compound & space group & case & theory & remark & substitution energy [eV] \\
\hline
trigonal tin germanide (Sn$_{5}$Ge$_{7}$) & P3 & substitutional arsenic impurity at the germanium site (next to 1 Ge and 3 Sn), 1/21 substitution & MACE-MPA-0 (machine-learned potential) & - & -0.1 \\
tetragonal ordered In$_{0.875}$Ga$_{0.125}$As & I$\bar{4}$m2 & substitutional zinc impurity at the indium site (site 3 of 3), 1/14 substitution & r²SCAN & doubtful: it includes the strain energy of another functional's geometry & 0.6 \\
Sc4InC2S & P-6m2 & Si substituting for In, 1 in 4 & LDA & doubtful: it includes the strain energy of another functional's geometry & 0.3 \\
Ba2CuGa7 & Cmm2 & Al substituting for Ga (site 2 of 5), 1 in 21 & r2SCAN+SOC & doubtful: it includes the strain energy of another functional's geometry & 0.3 \\
ZnReF6 & R-3 & Cd substituting for Zn, 1 in 4 & MACE-MPA-0 (machine-learned potential) & - & 0.4 \\
tetragonal magnesium arsenide (MgAs$_{2}$) & I4$_{1}$22 & substitutional beryllium impurity at the magnesium site, 1/16 substitution & HSE06 & doubtful: it includes the strain energy of another functional's geometry & 1.3 \\
hexagonal lutetium copper silicide (LuCuSi) & P6$_{3}$/mmc & substitutional lanthanum impurity at the lutetium site, 1/8 substitution & HSE06 & - & 0.2 \\
Sc4IrBi2 & C2/c & Cu substituting for Ir, 1 in 4 & PBEsol & - & 1.7 \\
2H-MoTe$_{2}$ & P6$_{3}$/mmc & substitutional lithium impurity at the molybdenum site, 1/8 substitution & r2SCAN+rVV10 & - & 1.8 \\
cubic Ta$_{3}$Co intermetallic & Pm$\bar{3}$n & substitutional manganese impurity at the tantalum site, 1/24 substitution & PBEsol & - & 0.4 \\
TiRh4Zn2Al & P4/mmm & Hf substituting for Ti, 1 in 4 & PET-OMat-S (machine-learned potential) & - & -0.2 \\
hexagonal yttrium platinum arsenide (YPtAs) & P6$_{3}$/mmc & substitutional lanthanum impurity at the yttrium site (site 1 of 2), 1/12 substitution & r²SCAN & - & -0.2 \\